Simulation summary

| Formula | Symmetry | System | Method | Remark | Result |
|---|---|---|---|---|---|
| zinc blende indium phosphide | - | In-site vanadium, charge q = 0, 2S = 2 | r2SCAN | - | diagonal element of the isotropic on-site force-constant matrix of V 11.3 eV/Å² |
| beta-silicon nitride | - | Si-site vanadium, q = -1, spin state 2S = 2 | HSE06 | its small supercell probably lowers the symmetry | smallest eigenvalue of the on-site force-constant matrix of V 18.9 eV/Å²; on-site IFC of V (intermediate axis) 27.7 eV/Å²; on-site IFC of V (stiffest axis) 28.6 eV/Å² |
| cassiterite (tin dioxide) | - | Sn-site vanadium, q = +1 | r2SCAN | - | smallest eigenvalue of the on-site force-constant matrix of V 16.0 eV/Å²; on-site IFC of V (intermediate axis) 16.3 eV/Å²; on-site IFC of V (stiffest axis) 26.1 eV/Å² |
| zinc-blende GaP | F-43m | V on Ga's site, neutral, 2 unpaired electrons | r2SCAN | - | diagonal element of the isotropic on-site force-constant matrix of V 13.3 eV/Å² |
| alpha-aluminum oxide | #167 | Al-site vanadium, q = -1, spin state 2S = 3 | r2SCAN | - | smallest eigenvalue of the on-site force-constant matrix of V 22.5 eV/Å²; on-site IFC of V (intermediate axis) 26.1 eV/Å²; on-site IFC of V (stiffest axis) 26.1 eV/Å² |
| indium gallium zinc oxide | #160 | Zn-site vanadium, ordered cell, defect charge +3 | PBEsol | its small supercell probably lowers the symmetry | smallest eigenvalue of the on-site force-constant matrix of V 32.6 eV/Å²; on-site IFC of V (intermediate axis) 45.6 eV/Å²; on-site IFC of V (stiffest axis) 45.6 eV/Å² |
| 3C-SiC | F-43m | V on C's site, charge +3, V relaxed off the site, like an interstitial beside a vacancy | PBEsol | - | smallest eigenvalue of the on-site force-constant matrix of V 26.2 eV/Å²; on-site IFC of V (intermediate axis) 30.6 eV/Å²; on-site IFC of V (stiffest axis) 30.6 eV/Å² |
| C | Fd-3m | V on C's site, charge +1, V relaxed off the site | r2SCAN | - | smallest eigenvalue of the on-site force-constant matrix of V 24.5 eV/Å²; on-site IFC of V (intermediate axis) 59.9 eV/Å²; on-site IFC of V (stiffest axis) 59.9 eV/Å² |